Computed values

compound & case & method & remark & abs. face-to-face vacuum-level offset [eV] \\
\hline
freestanding HfO2 membrane with (011) faces and 8 cation layers, derived from the centrosymmetric Pbcn polymorph & hkl in the 4.9 × 5.7 × 5.2 Å cell setting, 3 H2O/38 Å² adsorbed on each face & PBEsol on r²SCAN+rVV10 geometries & not checked against measurements; sensitive to the arrangement of H & 0.01 \\
freestanding (110)-oriented film of rocksalt ZnO (Fm-3m, 10 cation layers thick) & 2×2 in-plane cell, uptake of 5 H2O per face per 51 Å² & LDA on r²SCAN+rVV10 geometries & not checked against measurements; some molecules are loosely bound and turn easily; sensitive to the arrangement of H & 0.01 \\
a free-standing (100) film of 6 cation layers cut from α-PbO2-type (Pbcn) TiO2 & indexed on a 4.5 × 5.5 × 4.9 Å cell, with 1 H2O taken up on each face per 27 Å² cell & LDA on r²SCAN+rVV10 geometries & not checked against measurements; sensitive to the arrangement of H & 0.00 \\
10-cation-layer free-standing (11-20) slab of hexagonal wurtzite GaN (P63mc) & with 3 adsorbed H2O per face in a 29 Å² surface unit cell & LDA on r²SCAN+rVV10 geometries & not checked against measurements; sensitive to the arrangement of H & 0.00 \\